Formula  Space group  Case  Method  Remark  Result
Rh₂Pt₃  I4/mmm  -  PET-OMat-S (machine-learned potential)  -  volume 15.0 Å³ per atom
SrZnSb₂  P4/nmm  neutral antimony vacancy defect (8-fold site), 32-atom host supercell, chemical potentials taken from the elemental phases  DFT (PBEsol)  doubtful  formation energy 1.35 eV
Ti₄C₂PSe  P-6m2  boron dopant on a carbon site, on 1 of 8 sublattice sites  r2SCAN meta-GGA  -  lattice constant a 3.239 Å; lattice constant c 11.54 Å; mean distance from the doped site to its 6 nearest neighbours 2.223 Å; change in volume per atom 0.824 %
K₃PtH₅  P4/mbm  gold dopant on a platinum site, on 1 of 4 sublattice sites  HSE06 hybrid DFT  doubtful: it includes the strain energy of another functional's geometry  substitution energy 2.87 eV
Nb₂Co₂Cu  P4/mbm  -  r2SCAN meta-GGA  -  volume 13.8 Å³ per atom
LaYTaNbO₈  C2  -  DFT (PBEsol)  -  hole mass (harmonic mean over directions) 1.853 m_e; energy of mixing from La2TaNbO8 and Y2TaNbO8 in the C2 structure 11.71 meV/atom
MgNi₂Al  Fm-3m  neutral antisite aluminum on the magnesium sublattice, 32-atom host supercell, chemical potentials taken from the elemental phases  DFT-LDA  doubtful: it includes the strain energy of another functional's geometry  formation energy -1.11 eV
LaYAgZn  F-43m  Ni substituting for Ag, 1 in 8  HISS  -  density of states within about 0.4 eV of the Fermi level 0.649 states/eV per atom
In₂Ga₂Al₃Sb₇  Imm2  cadmium dopant on an aluminum site (site 1 of 2), on 1 of 6 sublattice sites  optB86b-vdW  doubtful: it includes the strain energy of another functional's geometry  substitution energy 0.67 eV
NdCoAsO  P4/nmm  -  r2SCAN meta-GGA  -  volume 16.6 Å³ per atom
WTi₃O₈  Immm  -  HSE12s  -  net magnetic moment 0.17 μB per atom
W₄MoS₇Se₃  Cm  -  rVV10  doubtful  mean electron effective mass 0.63 electron masses
KCaBrI₂(100)  P2₁/m  17.5-Å-thick slab  r2SCAN meta-GGA  -  ionization potential 6.62 eV
GaAl₃N₄  Cc  arsenic dopant on a nitrogen site (site 4 of 4), on 1 of 16 sublattice sites  DFT (PBEsol)  -  substitution energy 5.05 eV
Pt₅Ni₄Cu  P4/mmm  -  HSE06 hybrid DFT  -  calculated band gap 0.00 eV
CoSn  -  (10-10)-cut slab, ca. 10 Å thick, outermost tin exchanged for lead  DFT (PBEsol)  -  work function 4.13 eV
Mg2SeI2  R-3m  sheet, 1 layer  rev-vdW-DF2  -  ionization potential 6.29 eV
LaPdSb₂(100)  P4/nmm  6.7-Å-thick slab  HSE06 hybrid DFT  doubtful: it includes the strain energy of another functional's geometry  surface energy 0.91 J/m²
T′-La2CuO4  I4/mmm  Rh substituting for Cu, 1 in 5  HSE06 hybrid DFT  -  spin polarisation near the Fermi level -84.03 %; largest spin moment on one atom 0.747 μB
Hf3ZrO8  P-42m  -  HSE06 hybrid DFT  -  lattice constant a 5.062 Å; lattice constant c 5.189 Å
Zr₂InAl  P4/mmm  -  PET-OMAD-S (machine-learned potential)  -  formation energy -0.44 eV per atom
LiAlSe₂ (lithium aluminum selenide)  Pna2₁  (010)-oriented surface, 16.5-Å-thick slab  MGGAC  -  ionization potential 6.83 eV
trigonal silver fulminate (AgNCO)  -  -  DD-RSH-CAM  -  calculated widest gap near the Fermi level 5.924 eV; calculated gap between filled and empty levels 5.924 eV
SrPdNiZn  R3m  -  MACE-MPA-0 (machine-learned potential)  -  shear modulus (Hill average) 24.72 GPa; Young's modulus (Hill average) 64.14 GPa; elastic constant C11 115.5 GPa; elastic constant C12 46.64 GPa; elastic constant C13 20.06 GPa; elastic constant C33 83.43 GPa
ScMnRuSi2  I-4m2  -  r2SCAN+rVV10  -  density of states within about 0.2 eV of the Fermi level 0.314 states/eV per atom; spin polarisation near the Fermi level 32.64 %; largest spin moment on one atom 3.046 μB
SrSiO₃ (strontium metasilicate)  Pna2₁  (010)-oriented surface, 11.3-Å-thick slab  HSE06 hybrid DFT  -  calculated smallest direct gap 5.311 eV
YAuSi  Pnma  (001) surface, 15.4 Å film  SevenNet-0 (machine-learned potential)  -  surface energy 1.19 J/m²
Ag₂CdSiSe₄  I-42m  antimony dopant on a cadmium site, on 1 of 4 sublattice sites  DFT (PBEsol)  doubtful  net spin moment of the cell 0.185 μB; largest spin moment on one atom 0.045 μB
LaRhGe(001)  C2/m  5.2-Å-thick slab  r2SCAN+SOC  -  work function 2.38 eV
NiCr₂Te₄  I4₁/amd  -  DFT (PBEsol)  -  density of states within about 0.4 eV of the Fermi level 0.591 states/eV per atom; spin polarisation near the Fermi level 20.71 %; largest spin moment on one atom 2.842 μB
MnCoGe  Pnma  (010) surface, 3.7 Å film  DFT-LDA  -  net magnetic moment 1.69 μB per atom
Ni3C  R-3c  Pd substituting for Ni, 1 in 24  r2SCAN meta-GGA  -  density of states within about 0.4 eV of the Fermi level 0.577 states/eV per atom